| Crystal | Space group | System | Method | Remark | Result |
|---|---|---|---|---|---|
| La5B4N9 | Pbcm | electrons | hybrid DFT (HSE06) | - | highest power factor over relaxation time (300 K) 8.0 ×10¹⁰ W/(m K² s); highest power factor over relaxation time (600 K) 19 ×10¹⁰ W/(m K² s); highest power factor over relaxation time (900 K) 25 ×10¹⁰ W/(m K² s) |
| Ti4VZn | C2/m | - | r2SCAN+SOC | - | orbital moments (spins along [0.05 −0.42 1], V) -0.022 μB; orbital moments (spins along [1 −0.05 0.35], V) -0.021 μB |
| CrFe4 | Fmmm | - | r2SCAN+SOC | - | magnetic anisotropy constant 0.058 MJ/m³; magnetic anisotropy energy 0.0042 meV per magnetic atom; magnetic anisotropy field 0.077 T; magnetic hardness parameter 0.14; bound on the energy product 112 kJ/m³ |
| monoclinic NaMnIBr₂ | P2₁/m | - | r2SCAN+U+rVV10 | - | sizes of spin moments (with spin-orbit coupling, Mn) 4.52 μB |
| cubic SiGe(110)/tetragonal zinc tin phosphide (110) stack | - | - | r2SCAN+rVV10 with dielectric-dependent hybrid r2SCAN band edges | not checked against measurements | conduction offset (film less substrate) -0.23 eV |
| hexagonal lead iodide (0001) [4H polytype]/monoclinic lanthanum niobate (221̄) stack | - | - | r2SCAN+rVV10 with HSE06 band edges | this method missed its lab check | conduction offset (film less substrate) -1.84 eV |
| triclinic CoCrV₄O₁₂ | P1 | - | r2SCAN+U | - | rms displacement at 298 K (Co, a) 0.098 Å; rms displacement at 298 K (Co, b) 0.082 Å; rms displacement at 298 K (Co, c) 0.088 Å; rms displacement at 298 K (Cr, a) 0.081 Å; rms displacement at 298 K (Cr, b) 0.073 Å; rms displacement at 298 K (Cr, c) 0.078 Å |
| triclinic AgAu₂F₁₂ | P1̄ | - | r2SCAN+rVV10 | - | field gradient Vzz (Au) -9.75 ×10²¹ V/m²; field gradient's asymmetry (Au) 0.48; quadrupole coupling size (Au) 129 MHz; highest NQR line (Au) 66.9 MHz |